transition-state theory on optB88-vdW//r2SCAN+rVV10 run on amorphous HfO2 with 6.7 OH per nm², reaction C5H13O3Si* + H2 → C5H14O3Si + H* at a full inhibitor layer of trimethoxy(propyl)silane (bound by Si(nPr)(OMe)3 + H* → SiC5H13O2* + CH4O; 2.5 per nm²), 1.19 nm² cell, gas at 10 Pa (remark: r2SCAN+rVV10 missed its lab check on layers' densities and losses; a higher saddle may lie on the way; an approximate top, which may be no true saddle; an unconfirmed saddle; one patch of a glass that a learned potential made; the loss may only thin the layer; the reference surface relaxed to a lower form; the saddle may be that of another motion; with estimated vibrations) finished: log10 of the net rate per site in s⁻¹, ignoring competing reactions (150 °C) = -23.4, log10 of the net rate per site in s⁻¹, ignoring competing reactions (250 °C) = -16.7, log10 of the net rate per site in s⁻¹, ignoring competing reactions (350 °C) = -12.3, log10 of the net rate per site in s⁻¹, ignoring competing reactions (450 °C) = -9.4
transition-state theory on optB88-vdW//r2SCAN+rVV10 run on clean (110) facet of W, reaction Hf(NMe2)4 → C8H23HfN4* + H* (by C-H scission; Hf(NMe2)4 = tetrakis(dimethylamido)hafnium) at a full inhibitor layer of (diethylamino)trimethylsilane (bound by SiMe3(NEt2) → SiC7H18N* + ½ H2; 2.0 per nm²), less one molecule per cell,, 1.48 nm² cell, gas at 10 Pa (remark: not checked against measurements; an unconfirmed saddle; with estimated vibrations) finished: log10 of the net rate per site in s⁻¹, ignoring competing reactions (150 °C) = 4.1, log10 of the net rate per site in s⁻¹, ignoring competing reactions (250 °C) = 4.1, log10 of the net rate per site in s⁻¹, ignoring competing reactions (350 °C) = 4.0
transition-state theory on ωB97M-V//r2SCAN+rVV10 run on SiOCH, modeled as methylated amorphous SiO2 with 2.8 Si-CH3 and 1.4 OH per nm², reaction O-[C3H9Si]* + AlEt3 → O-AlEt2* + [C3H9Si]Et (AlEt3 = triethylaluminium) at a full inhibitor layer of (dimethylamino)trimethylsilane (bound by SiMe3(NMe2) + H* → SiC3H9* + C2H7N; 0.7 per nm²), 1.45 nm² cell, gas at 10 Pa (remark: not checked against measurements; one patch of a glass that a learned potential made; the slab may have a lower form; with estimated vibrations) finished: log10 of the net rate per site in s⁻¹, ignoring competing reactions (150 °C) = -14.0, log10 of the net rate per site in s⁻¹, ignoring competing reactions (250 °C) = -12.2, log10 of the net rate per site in s⁻¹, ignoring competing reactions (350 °C) = -10.9
transition-state theory on optB88-vdW//r2SCAN+rVV10 run on clean (100)-oriented TiN surface, reaction toluidine → C7H8N* + H* (by C-H scission, with the H going to the surface's N; toluidine = p-toluidine), 1.16 nm² cell, gas at 10 Pa (remark: r2SCAN+rVV10 missed its lab check on sticking probabilities; the product can fall back, so it assumes a further step that takes 1 s; with estimated vibrations) finished: log10 of the net rate per site in s⁻¹, ignoring competing reactions (150 °C) = -12.5, log10 of the net rate per site in s⁻¹, ignoring competing reactions (250 °C) = -10.9, log10 of the net rate per site in s⁻¹, ignoring competing reactions (350 °C) = -11.4, log10 of the net rate per site in s⁻¹, ignoring competing reactions (450 °C) = -11.7
transition-state theory on rev-vdW-DF2//r2SCAN+rVV10 run on a-Al2O3 (7.2 OH/nm²), reaction O-H* + MoO2Cl2 → O-MoO2Cl* + HCl at a full inhibitor layer of hexamethyldisilazane (bound by SiMe3(NHSiMe3) + H* → SiC3H9* + SiC3H11N; 2.7 per nm²), 1.11 nm² cell, gas at 10 Pa (remark: not checked against measurements; from a constrained structure, not a true saddle; one patch of a glass that a learned potential made; the products lie above the transition state; the slab has a lower form; with estimated vibrations) finished: log10 of the net rate per site in s⁻¹, ignoring competing reactions (250 °C) = -2.4, log10 of the net rate per site in s⁻¹, ignoring competing reactions (400 °C) = -1.9, log10 of the net rate per site in s⁻¹, ignoring competing reactions (550 °C) = -1.6
transition-state theory on optB88-vdW//r2SCAN+rVV10 run on clean (111) facet of Cu, reaction RuO4 → RuO3* + O* at a full inhibitor layer of hexafluoroacetylacetone (enol) (bound by Hhfac → C5HO2F6* + ½ H2; 2.7 per nm²), less one molecule per cell,, 1.48 nm² cell, gas at 10 Pa (remark: not checked against measurements; an unconfirmed saddle; the inhibitors move aside, over an unknown barrier; the product can fall back, so it assumes a further step that takes 1 s; with estimated vibrations) finished: log10 of the net rate per site in s⁻¹, ignoring competing reactions (150 °C) = -6.2, log10 of the net rate per site in s⁻¹, ignoring competing reactions (250 °C) = -4.9, log10 of the net rate per site in s⁻¹, ignoring competing reactions (350 °C) = -4.0
transition-state theory on rev-vdW-DF2//r2SCAN+rVV10 run on bare Ru(0001), reaction C4H10O3P* + H2 → BuPO3H2 + H* at a full inhibitor layer of butylphosphonic acid (bound by BuPO3H2 → PC4H10O3* + ½ H2; 5.7 per nm²), 1.57 nm² cell, gas at 10 Pa (remark: r2SCAN+rVV10 missed its lab check on layers' densities and losses; includes a rearrangement of the surface; other bonds change too) finished: log10 of the net rate per site in s⁻¹, ignoring competing reactions (150 °C) = -6.1, log10 of the net rate per site in s⁻¹, ignoring competing reactions (250 °C) = -4.6, log10 of the net rate per site in s⁻¹, ignoring competing reactions (350 °C) = -3.5, log10 of the net rate per site in s⁻¹, ignoring competing reactions (450 °C) = -2.8
transition-state theory on HSE06-D3(BJ)//r2SCAN+rVV10 run on amorphous Si3N4 with 4.3×10¹⁴ cm⁻² NH2 and 4.3×10¹⁴ cm⁻² NH, reaction N-H* + MoF6 → N-MoF5* + HF at a full inhibitor layer of acetic acid (bound by AcOH + NH2* → C2H3O2* + NH3; 4.3 per nm²), 1.16 nm² cell, gas at 10 Pa (remark: not checked against measurements; its edge-sharing tetrahedra may be unusually reactive; its electronic state is in doubt; one patch of a glass that a learned potential made; the slab has a lower form; with estimated vibrations) finished: log10 of the net rate per site in s⁻¹, ignoring competing reactions (250 °C) = -6.7, log10 of the net rate per site in s⁻¹, ignoring competing reactions (400 °C) = -5.3, log10 of the net rate per site in s⁻¹, ignoring competing reactions (550 °C) = -4.3